crystal	system	functional	distance from central Te to ligand C [Å]	distance between Te and Cl [Å]	C–Te–Cl angle [°]
gaseous TePhCl⁺	doublet, cation of: chloro(phenyl)tellurium	ωB97X-D3(BJ)	2.029	2.254	100